Simulation summary

formula & symmetry & functional & theoretical least direct gap [eV] & theoretical band gap with spin-orbit coupling [eV] \\
\hline
GdScS$_{2}$I$_{2}$ & Pmm2 & HSE06 & 3.00 & 2.75 \\